First-principles data

clean Ge(111)-(2×2) with adatoms, reaction GeCl4(g) → GeCl3* + Cl* (dissociative adsorption; GeCl3 goes to the Ge rest atom and Cl to the Ge adatom) at an adatom and the nearest rest atom (bare Ge and bare Ge), 1.66 nm² cell
functional: r2SCAN+rVV10
remark: the saddle may be that of another motion
TS distance between the two Ge atoms that become bonded: 2.55 angstrom
d(Cl–Ge) at the TS (bond formed): 3.84 angstrom
d(Ge–Cl) at the TS (bond cleaved): 2.32 angstrom
lower-bound estimate of the transition structure's imaginary frequency: 31 cm^-1